Q: What does r2SCAN give for Ba4Mg(CN2)4F2 (010) (No. 14) (half a plane of N termination above 2 Ba, from the bulk band edges)?
A: The CBM depth below vacuum is 0.62 eV.

Q: What does r2SCAN give for the (110) surface of Ca4SbAsO (I4mm) (ending in half a plane of Ca over Ca2SbAsO)?
A: The calculated band gap at the surface is 1.50 eV.

Task: estimate the r2SCAN result for Cu2BeGeSe4 (101) (No. 121) (half a plane of Be termination above Se).
Answer: Δz of surface Be (positive away from the slab center) -2.07 Å

Q: What does r2SCAN+rVV10 give for ordered CdTe0.2S0.8 (001) (No. 119) (half a plane of Cd termination above S, Cd, S, Cd, S, Cd and S and, on the other side, half a plane of Cd termination above Te)?
A: The mean E_surf is 0.58 J m⁻², the filled surface-state position with respect to the VB maximum is 0.11 eV and the azimuthally averaged mean surface stress (tensile > 0) is -0.2 N/m.

Task: estimate the r2SCAN with HSE06 band edges result for a lanthanum dopant on a strontium site (La_{Sr}) in brownmillerite-type Sr2In2O5 (at the chemical potential limit most favorable to the defect).
Answer: formation energy in the +1 charge state with the Fermi level at the valence band maximum -1.81 eV and formation energy in the 0 charge state with the Fermi level at the valence band maximum 0.47 eV

Task: estimate the r2SCAN result for ScMg2Rh (103) (No. 139) (Mg termination above Mg and Mg and, on the other side, Rh termination above Sc).
Answer: mean E_surf 1.33 J m⁻² and azimuthally averaged mean surface stress (tensile > 0) 0.6 N/m

Task: estimate the r2SCAN result for K2NiF4-type Ca2SiO4 (110) (half a plane of O termination above Ca2SiO2).
Answer: energy of the lowest unoccupied surface state below the CBM 0.51 eV and average surface stress (fxx + fyy)/2 (positive in tension) 0.1 N/m

Q: What does r2SCAN+rVV10 give for a neutral vacant selenium site (Va_{Se}) in PbSe2 (No. 140) (selenium-rich environment)?
A: The defect formation energy without geometry optimisation is 1.21 eV and the variation of the total magnetic moment is 0.0 μ_B.